DFT results

tetragonal Ag₂BaBSe₄ in I4̄2m, #121
functional: TASK
density of states within about 0.4 eV of the Fermi level: 0.327 states/eV per atom

monoclinic TaVO₄(001) surface in P2₁/c, #14, d_slab = 7.5 Å
functional: HSE06
ionization energy: 5.98 eV

hexagonal MnMg₁₅ in P6̄m2, #187, neutral magnesium monovacancy (site 3 of 5), simulation box of 48 atoms
functional: r2SCAN
density of states within about 0.4 eV of the Fermi level: 0.379 states/eV per atom
spin polarisation near the Fermi level: -13.66 %
net spin moment of the cell: 12.37 μB
largest spin moment on one atom: 4.116 μB

Lu2MoO6 in I-42m, (101) surface, 3.9 Å film
functional: r2SCAN
ionization energy: 6.86 eV

triclinic Hg₃As₂Cl₂ in P1̄, #2, neutral chlorine monovacancy, simulation box of 35 atoms
functional: r2SCAN+D4
net spin moment of the cell: 1 μB
largest spin moment on one atom: 0.409 μB

monoclinic Zn₂Ag₃CuSr₄ in Cm, #8
functional: MACE-MPA-0 (machine-learned potential)
shear modulus (Hill average): 12.74 GPa
Young's modulus (Hill average): 31.70 GPa
highest zone-centre vibration of the computed cell: 150.0 cm⁻¹
energy of mixing from Sr2Cu2Zn and Sr2Ag2Zn in the Immm structure: 5.490 meV/atom
Poisson's ratio (Hill average): 0.244
longitudinal speed of sound in a polycrystal: 2.666 km/s

Pb3Sn2SeTe4 in Imm2, (100) surface, 4.5 Å film
functional: r2SCAN+rVV10
computed band gap: 1.05 eV

PdSe2 in Pbca, Lu substituting for Pd, 1 in 8
functional: HSE06
computed gap between filled and empty levels: 0.000 eV